Computed values

RPBE on r2SCAN geometries predicts that Cr migration by the vacancy mechanism in Ni2Al3 (P-3m1) (on Al's site, paired with a vacancy of Al, rich limits set by the pure elements or spontaneous vacancies, ignoring other compounds) (remark: the same calculation in r2SCAN missed its lab check; an upper bound; diffusion in real samples may be far faster) has a Q with thermal equilibrium vacancies (Ni-rich limit) of 2.36 eV and a Q with thermal equilibrium vacancies (Al-rich limit) of 3.35 eV. RPBE gives an As dangling bond (backed by three Ga) near the interface of HfO2 on GaAs(110) (1.2 Å into the GaAs from interface 2, the lower (110) face of GaAs against HfO2, total charge 0, reaction: As• + H2O → As-OH + H) (remark: one path at one site in one model; the released atom ends up bonded, not free; an end point may not be fully relaxed; the path dips below its start; not checked against measurements) an IS energy referenced to the separated reactants, neutral dangling bond and gas-phase H2O of 0.30 eV. r²SCAN gives Ba on Hf's site next to N on O's site in monoclinic HfO2 (P21/c) (charge -1, on the O site with 3 Hf at 2.04 to 2.14 Å) (remark: such values missed their lab check) an initial-state ΔE_B(O 1s), defective minus perfect crystal, for a single atom 2.7 Å from the defect centre (lower signed value of 2 site types there) of -0.56 eV, an initial-state ΔE_B(O 1s) w.r.t. perfect crystal (one atom at r = 2.7 Å from defect center, higher-valued of 2 site types at this r) of 0.26 eV, an O 1s E_B(defective) − E_B(pristine) in the initial-state picture for an atom 2.8 Å from the defect centre of 1.78 eV, an initial-state O 1s core-level binding energy shift relative to the defect-free crystal for an atom 2.9 Å from the defect center (4th highest value among 4 inequivalent site types at that distance) of -0.90 eV, an O 1s E_B(defective) − E_B(pristine), initial state only, single atom, 3rd highest value of 4 kinds of site at 2.9 Å from the defect centre of -0.33 eV and an initial-state ΔE_B(O 1s) w.r.t. perfect crystal (one atom at r = 2.9 Å from defect center, 2nd highest value of 4 site types at this r) of -0.11 eV. r2SCAN molecular dynamics gives one impact of a neutral 15 eV Ar atom on Mo(110) + 0.5 ML O (3-fold hollow, 2×1) (incident along the normal, on a line that passes 0.97 Å from Mo 0.1 Å below the top and 1.70 Å from Mo at the top, slab at 0 K, depths below the host's highest atom, negative above it) (remark: one trajectory, not a mean) a projectile d_NN (t = 52.7 fs) of 2.08 Å, a projectile d_NN (t = 67.5 fs) of 2.63 Å, a projectile d_NN (t = 81 fs) of 2.87 Å, a projectile d_NN (t = 94.1 fs) of 3.23 Å, a projectile d_NN (t = 107 fs) of 3.62 Å and a projectile d_NN (t = 119.9 fs) of 4.04 Å.